Calculated properties

- dissociation of TiOF₂⁻ into TiOF⁻ and F in the gas phase: ωB97M-V//ωB97X-D3(BJ) (remark: not checked against measurements; a ground state's spin is unsure) ΔE of dissociation at 0 K 6.81 eV
- gas-phase fragmentation of IrF⁺ to F⁺ and neutral Ir: ωB97M-V//ωB97X-D3(BJ) (remark: not checked against measurements; includes a large, rough spin-orbit shift) ΔE of dissociation at 0 K 12.26 eV
- gas-phase dissociation SiMeCl3⁺ → SiMeCl2 + Cl⁺: ωB97M-V//ωB97X-D3(BJ) (remark: not checked against measurements) ΔE of dissociation at 0 K 7.13 eV
- the gas-phase dissociation SeHCl⁻ → SeCl⁻ + H: ωB97M-V//ωB97X-D3(BJ) (remark: not checked against measurements) ΔE of dissociation at 0 K 2.26 eV
- dissociation of RhFCl₂⁻ into RhFCl⁻ and Cl in the gas phase: ωB97M-V//ωB97X-D3(BJ) (remark: not checked against measurements; a ground state's spin is unsure) ΔE of dissociation at 0 K 2.94 eV
- dissociation of IrBr(CO)⁺ into IrBr and CO⁺ in the gas phase: ωB97M-V//ωB97X-D3(BJ) (remark: not checked against measurements) ΔE of dissociation at 0 K 7.50 eV
- gas-phase dissociation Hf(NH2)(NMe2)3⁺ → Hf(NMe2)3 + NH2⁺: ωB97M-V//ωB97X-D3(BJ) (remark: not checked against measurements) ΔE of dissociation at 0 K 8.78 eV
- gas-phase elimination of an atomic chlorine anion from NiCl₂⁻ to leave NiCl: ωB97M-V//ωB97X-D3(BJ) (remark: not checked against measurements; an electronic state is unsure) ΔE of dissociation at 0 K 3.11 eV
- gas-phase dissociation SnCl2(SMe2)⁺ → SnCl2⁺ + Me2S: ωB97M-V//ωB97X-D3(BJ) (remark: not checked against measurements) ΔE of dissociation at 0 K 2.30 eV
- SiF₃⁻ + GeH₃ dissociation channel of gas-phase Si(GeH₃)F₃⁻: ωB97M-V//ωB97X-D3(BJ) (remark: not checked against measurements) ΔE of dissociation at 0 K 0.96 eV
- the gas-phase dissociation Co(MeCp)⁻ → Co⁻ + MeCp: ωB97M-V//ωB97X-D3(BJ) (remark: not checked against measurements) ΔE of dissociation at 0 K 2.56 eV
- the gas-phase dissociation PH2(CF3)⁻ → PH(CF3) + H⁻: ωB97M-V//ωB97X-D3(BJ) (remark: not checked against measurements; the ion is at best metastable) ΔE of dissociation at 0 K 2.12 eV
- dissociation of Ga(SH)₃⁺ into Ga(SH)₂ and SH⁺ in the gas phase: ωB97M-V//ωB97X-D3(BJ) (remark: not checked against measurements) ΔE of dissociation at 0 K 4.40 eV
- the gas-phase dissociation SnF2Br⁻ → SnFBr⁻ + F: ωB97M-V//ωB97X-D3(BJ) (remark: not checked against measurements) ΔE of dissociation at 0 K 5.48 eV
- dissociation of SiH₂I⁻ into SiH₂⁻ and I in the gas phase: ωB97M-V//ωB97X-D3(BJ) (remark: not checked against measurements) ΔE of dissociation at 0 K 3.38 eV
- dissociation of CH₃CF₃⁺ into CF₃ and CH₃⁺ in the gas phase, parent molecule: 1,1,1-trifluoroethane: ωB97M-V//ωB97X-D3(BJ) (remark: not checked against measurements) ΔE of dissociation at 0 K 1.92 eV
- ZnCl⁻ + SiCl₃ dissociation channel of gas-phase Zn(SiCl₃)Cl⁻: ωB97M-V//ωB97X-D3(BJ) (remark: not checked against measurements) ΔE of dissociation at 0 K 2.26 eV
- gas-phase elimination of an atomic chlorine anion from PtCl₄⁻ to leave PtCl₃: ωB97M-V//ωB97X-D3(BJ) (remark: not checked against measurements) ΔE of dissociation at 0 K 3.42 eV
- the gas-phase dissociation Rh(acac)(cod)⁺ → Rh(acac)⁺ + cod, acac: acetylacetonato, cod: 1,5-cyclooctadiene: ωB97M-V//ωB97X-D3(BJ) (remark: not checked against measurements) ΔE of dissociation at 0 K 3.73 eV
- gas-phase elimination of an atomic hydrogen anion from VH₂⁻ to leave VH: ωB97M-V//ωB97X-D3(BJ) (remark: not checked against measurements) ΔE of dissociation at 0 K 2.49 eV
- gas-phase cleavage of the parent ion NbOBr₂⁺ into the fragment ion NbOBr⁺ and atomic Br: ωB97M-V//ωB97X-D3(BJ) (remark: not checked against measurements) ΔE of dissociation at 0 K 3.30 eV
- gas-phase elimination of an atomic fluorine anion from CrF₂⁻ to leave CrF: ωB97M-V//ωB97X-D3(BJ) (remark: not checked against measurements) ΔE of dissociation at 0 K 3.33 eV
- gas-phase dissociation CF3CF2CHF2⁻ (much stretched) → CF3CF2CHF⁻ + F, parent molecule: 1,1,1,2,2,3,3-heptafluoropropane: ωB97M-V//ωB97X-D3(BJ) (remark: not checked against measurements; the ion is at best metastable) ΔE of dissociation at 0 K 3.05 eV
- the gas-phase dissociation ReO(NH2)⁺ → ReO + NH2⁺: ωB97M-V//ωB97X-D3(BJ) (remark: not checked against measurements; a ground state's spin is unsure; lacks the spin-orbit correction) ΔE of dissociation at 0 K 7.32 eV
- the gas-phase dissociation SbH2(NHMe)⁺ → SbH2 + NHMe⁺ (rearranged): ωB97M-V//ωB97X-D3(BJ) (remark: not checked against measurements) ΔE of dissociation at 0 K 0.14 eV
- gas-phase cleavage of the parent ion ZrClBr₃⁺ into the fragment ion ZrClBr₂⁺ and atomic Br: ωB97M-V//ωB97X-D3(BJ) (remark: not checked against measurements) ΔE of dissociation at 0 K 1.45 eV
- the gas-phase dissociation SnBrI⁺ → SnBr + I⁺: ωB97M-V//ωB97X-D3(BJ) (remark: not checked against measurements) ΔE of dissociation at 0 K 3.85 eV
- the gas-phase dissociation SiHClBrI⁻ → SiHClI⁻ + Br: ωB97M-V//ωB97X-D3(BJ) (remark: not checked against measurements) ΔE of dissociation at 0 K 2.24 eV
- gas-phase cleavage of the parent ion HN₃⁺ into the fragment ion N₂H⁺ and atomic N, parent molecule: hydrazoic acid: ωB97M-V//ωB97X-D3(BJ) (remark: not checked against measurements) ΔE of dissociation at 0 K 2.04 eV
- the gas-phase dissociation RuMeCl2⁻ → RuMeCl⁻ + Cl: ωB97M-V//ωB97X-D3(BJ) (remark: not checked against measurements) ΔE of dissociation at 0 K 4.05 eV
- the gas-phase dissociation SiOFBr⁺ → SiOBr⁺ + F: ωB97M-V//ωB97X-D3(BJ) (remark: not checked against measurements) ΔE of dissociation at 0 K 4.24 eV
- Se(OH)⁻ + OH dissociation channel of gas-phase Se(OH)₂⁻: ωB97M-V//ωB97X-D3(BJ) (remark: not checked against measurements) ΔE of dissociation at 0 K 1.77 eV